RhTi₂ (space group I4/mmm), -1.2% biaxial strain in the (001) plane; DFT (PBEsol); mean Fermi velocity ⟨v_F⟩ 4.320 10⁵ m/s; elastic strain energy 4.058 meV per atom; mean biaxial stress (tension positive) -3.667 GPa
CdGa₂Zr (space group P4/mmm); BEEF-vdW (remark: doubtful); mean Fermi velocity ⟨v_F⟩ 7.255 10⁵ m/s
AlIn₂La (space group P4/mmm); vdW-DF2 (remark: doubtful); mean Fermi velocity ⟨v_F⟩ 5.926 10⁵ m/s
Pt₃V (space group Pm-3m), +1.5% uniaxial strain along [001]; DFT (r2SCAN) (remark: doubtful); mean Fermi velocity ⟨v_F⟩ 2.923 10⁵ m/s
Ba₂CoGa (space group R3m), +1% uniaxial strain along [11-20]; rev-vdW-DF2 (remark: doubtful); mean Fermi velocity ⟨v_F⟩ 2.113 10⁵ m/s
AlMgSr₂ (space group P4mm); hybrid DFT (HSE06); mean Fermi velocity ⟨v_F⟩ 4.745 10⁵ m/s
NiY₂Zn (space group P4/mmm); HISS (remark: doubtful); mean Fermi velocity ⟨v_F⟩ 6.205 10⁵ m/s
AgCa₂Sn (space group P4/mmm); HISS (remark: doubtful); mean Fermi velocity ⟨v_F⟩ 7.572 10⁵ m/s
CaCu₂Zr (space group P4/mmm), on the lattice of CaZrIr2; MS0 (remark: doubtful); mean Fermi velocity ⟨v_F⟩ 3.421 10⁵ m/s
ordered Hf₀.₅Zr₀.₅Mo (space group Fm-3m), on the lattice of HfTaMo2; SCAN; mean Fermi velocity ⟨v_F⟩ 4.810 10⁵ m/s
AgWZn₂ (space group P4/mmm); hybrid DFT (HSE06) (remark: doubtful); mean Fermi velocity ⟨v_F⟩ 9.020 10⁵ m/s
AgGa2Ge (space group P4/mmm); WC (remark: doubtful); mean Fermi velocity ⟨v_F⟩ 11.45 10⁵ m/s
Sc2RhZn (space group P4/mmm); DFT (PBEsol) (remark: doubtful); mean Fermi velocity ⟨v_F⟩ 3.777 10⁵ m/s
BaCa (space group Fd-3m), on the lattice of BaSr; r2SCAN-L (remark: doubtful); mean Fermi velocity ⟨v_F⟩ 2.213 10⁵ m/s
AuInSc₂ (space group P4/mmm); DFT-LDA (remark: doubtful); mean Fermi velocity ⟨v_F⟩ 3.122 10⁵ m/s
TaZr₂ (space group I4/mmm); DFT (PBEsol) (remark: doubtful); mean Fermi velocity ⟨v_F⟩ 2.774 10⁵ m/s
AuGe₂Zr (space group P4/mmm); hybrid DFT (HSE06) (remark: doubtful); mean Fermi velocity ⟨v_F⟩ 7.111 10⁵ m/s
BaGeSi (space group P-6m2); sX-LDA (remark: doubtful); mean Fermi velocity ⟨v_F⟩ 7.120 10⁵ m/s
AgInNi₂ (space group P4/mmm); SCAN (remark: doubtful); mean Fermi velocity ⟨v_F⟩ 4.585 10⁵ m/s
Pd₂PtSn (space group P4/mmm), -1.5% biaxial strain in the (001) plane; hybrid DFT (HSE06); mean Fermi velocity ⟨v_F⟩ 3.077 10⁵ m/s; elastic strain energy 6.265 meV per atom; mean biaxial stress (tension positive) -4.340 GPa
Co₃Ni (space group Pm-3m), at 6 GPa; DFT (PBEsol) (remark: doubtful); mean Fermi velocity ⟨v_F⟩ 2.942 10⁵ m/s
STe (space group P6₃/mmc); DFT (PBEsol) (remark: doubtful); mean Fermi velocity ⟨v_F⟩ 6.478 10⁵ m/s
LaHfPd2 (space group P4/mmm); DFT (r2SCAN) (remark: doubtful); mean Fermi velocity ⟨v_F⟩ 4.273 10⁵ m/s
MgTi₂Zr (space group P4mm); DFT (PBEsol) (remark: doubtful); mean Fermi velocity ⟨v_F⟩ 2.193 10⁵ m/s